DFT results

r²SCAN+SOC predicts that tetragonal BaLa2Ag3 (P4/mmm) has a density of electronic states g(E) within roughly 0.2 eV on either side of the Fermi level of 0.858 states/eV per atom. mBEEF predicts that tetragonal ZrWIr6 (P4/mmm) has a density of electronic states g(E) within roughly 0.2 eV on either side of the Fermi level of 0.352 states/eV per atom.